K2SrAl4Si4 (space group No. 139) | r2SCAN+rVV10 | formation energy per atom -0.22 eV atom⁻¹
PbLa3Sb4Se4S8 (space group No. 1) | r2SCAN+rVV10 | formation energy per atom -1.11 eV atom⁻¹
BiCu2O4 (space group No. 88) | r2SCAN+U+rVV10 | formation energy per atom -0.97 eV atom⁻¹
Pb7Al16CrSe16S16 (space group P2) | HSEsol | formation energy per atom -0.98 eV atom⁻¹
YBiSc2S6 (space group No. 146) | HSE06 | formation energy per atom -1.71 eV atom⁻¹
zinc selenite (ZnSeO3) (space group No. 62) | r2SCAN+rVV10 | formation energy per atom -1.21 eV atom⁻¹; vs experiment: ZnSeO3 (phase not stated): formation enthalpy = -155.9 kcal/mol (298 K)
WPt3 (space group No. 8) | r2SCAN | formation energy per atom -0.29 eV atom⁻¹
Ca7Nb2O12 (space group P2/c) | r2SCAN | formation energy per atom -3.21 eV atom⁻¹
Ba4SrO5 (space group No. 87) | PBE0 | formation energy per atom -2.62 eV atom⁻¹
CuBTe2 (space group Pna21) | r2SCAN+rVV10 | formation energy per atom 0.10 eV atom⁻¹
NdCu4P2 (space group No. 58) | LDA | formation energy per atom -0.59 eV atom⁻¹
TaNbS3 (space group Cmc21) | r2SCAN | formation energy per atom -1.26 eV atom⁻¹
ScHf2Nb2Hg2B8 (space group No. 164), treated as non-magnetic | r2SCAN | formation energy per atom -0.77 eV atom⁻¹
YHfN2 (space group No. 166) | r2SCAN | formation energy per atom -1.94 eV atom⁻¹
BaNb8O14 (space group P-3m1) | r2SCAN | formation energy per atom -2.72 eV atom⁻¹
Gd4O3(O2)3 (space group Cm) | r2SCAN+rVV10 | formation energy per atom -2.84 eV atom⁻¹